First-principles data

* otherwise H-covered Si(001)-2×1, band of the symmetric C-H stretch of CH3 bonded to Si (one mode per cell) at the reacting site after the step SiH3CH3(g) → SiH2CH3* + H* (at the two atoms of one dimer (bare Ge and bare Ge)), 2.4 nm² cell: r2SCAN+rVV10 (remark: not checked against measurements; this method's intensities are noisy on Si and Ge, and weak ones by twofold or more; the product may have lower forms) infrared intensity (per cell, field normal to the surface) 0.2 km/mol